DFT results

wurtzite gallium nitride (No. 186), Ir_Ga center, charge +1, spin 1/2, about Cs symmetry, nucleus: Ga with 4 N at 1.94 to 1.99 Å, 3.25 Å from the atom with the most spin, mean of 2 alike
functional: HSE06
remark: the isotropic part lacks core polarization
⁶⁹Ga principal hyperfine coupling constant (smallest in magnitude): 39.8 MHz
intermediate-magnitude principal value of the ⁶⁹Ga hyperfine tensor: 41.2 MHz
gallium-69 hyperfine parameter along the principal axis of strongest coupling: 49.2 MHz

β-gallium oxide (No. 12), Be_Ga–Ca_Ga center, charge -1, spin 1/2, on the Ga site with 4 O at a mean 1.84 Å and the Ga site with 6 O at a mean 2.00 Å, about C1 symmetry, nucleus: Ga with 4 O at 1.84 to 1.87 Å, 2.92 Å from the atom with the most spin
functional: HSE06
remark: the isotropic part lacks core polarization
⁶⁹Ga principal hyperfine coupling constant (smallest in magnitude): -12.6 MHz
intermediate-magnitude principal value of the ⁶⁹Ga hyperfine tensor: -14.4 MHz
gallium-69 hyperfine parameter along the principal axis of strongest coupling: -14.6 MHz